PbLi2K2O4 (C2/m), Li_i^{0} defect, simulation box of 27 atoms by r2SCAN → largest shift of a host atom 0.249 Å
HgAgSI (Pmma) by HSEsol → calculated band gap 2.2 eV
Ni12Hf2P7 (P-6), Ta_Hf defect (15-fold site), 1 of 4 replaced by PET-OMat-S (machine-learned potential) → substitution energy 1.6 eV
Ga2Ni5Si (I4/mmm), Vac_Si^{0} defect, relative to the pure elements, supercell of 32 atoms by r2SCAN → formation energy 3.2 eV
GaZnMg(11-20) slab (P-6m2), slab thickness = 8.7 Å by HSEsol (remark: doubtful) → density of states within about 0.2 eV of the Fermi level 0.391 states/eV per atom
PbZrO3 (Pbam), Ti substituting for Zr, 1 in 8 by SevenNet-0 (machine-learned potential) → substitution energy 0.9 eV
Fe5Sb4 (I4/m) by PBEsol → lattice constant a 9.237 Å, lattice constant c 3.605 Å, density 8.274 g/cm³, mean distance to the nearest neighbour 2.499 Å, mean distance from Fe to its 9 nearest neighbours 2.545 Å
ZnNiBe6 (R-3m) by r2SCAN → volume 9 Å³ per atom
Ba2Pd4GaSb3 (P-4m2), neutral Ba vacancy, 30-atom cell, from the pure elements by PBEsol → formation energy 3.8 eV
BaCuSF, (100) film, about 8 Å thick, with Br for the outermost F by PBEsol → electron affinity 3.2 eV
pyrite-type palladium dinitride, Pt_Pd defect, 1 of 16 replaced by r2SCAN → calculated gap between filled and empty levels 0.000 eV
Ga4Sr3(100) slab (Immm), slab thickness = 6.4 Å by r2SCAN → surface energy 0.8 J/m²